a-InGaZnO₄ (cooling rate 3 K/ps), O atom (neighbours Zn at 1.89 Å (which has 4 O), In at 2.04 Å (6 O), In at 2.04 Å (5 O)), defect-free quenched configuration #1, spectral broadening 1 eV, measured ZnO peak used as the energy calibration standard by LAK with a full core hole on r2SCAN geometries (remark: not checked against measurements; a learned potential made the glass) → O K-edge absorption cross section at the 1st of 5 peaks 0.78 Mb, maximum cross-section σ_max of O K-edge absorption peak 2 of 5 0.84 Mb, maximum cross-section of the 3rd of 5 peaks in the O K-edge absorption spectrum 0.69 Mb, O K-edge NEXAFS peak height (absolute cross section, 4th of 5 peaks) 0.34 Mb, O K-edge NEXAFS peak height (absolute cross section, 5th of 5 peaks) 0.34 Mb
α-quartz silicon dioxide, pair made of interstitial H and substitutional Mg on the Si site, charge -1, C1 symmetry, local vibrational mode: the highest of 3, mainly a stretch of O-H by r2SCAN meta-GGA → H→D isotope shift of the defect's harmonic vibrational frequency -946.9 cm⁻¹, ratio of harmonic wavenumbers before and after replacing the H atom in the defect with deuterium 1.374, ¹⁶O → ¹⁸O isotope shift of the harmonic frequency for an O atom 0.98 Å from the defect H atom -11.2 cm⁻¹